DFT results

Compound  Case  Theory  Result
perfect crystal of hcp Ru  0 K tensile loading normal to (30-31), laterally clamped and unsheared, slip excluded by the minimal cell, tension-positive convention  r2SCAN  normal stress (at 18% strain) 49.1 GPa; normal stress (at 19.5% strain) 49.3 GPa; normal stress (at 20.25% strain) 49.2 GPa; normal stress (at 21% strain) 49.0 GPa; normal stress (at 24% strain) 47.4 GPa; normal stress (at 27% strain) 44.9 GPa
Zr substituting for Ni at the Σ5 (210)[001] symmetric tilt grain boundary in CsCl-type NiAl  one Zr per 0.37 nm² of grain boundary, 0 K tensile test along the boundary normal without Poisson contraction, 88-site bicrystal, smallest width 5.7 Å, boundary separation 14 Å, strain referenced to the pristine bicrystal length, tensile positive  r2SCAN  normal stress (at 0% strain) -7.4 GPa; normal stress (at 3% strain) -0.5 GPa; normal stress (at 6% strain) 4.5 GPa; normal stress (at 9% strain) 9.1 GPa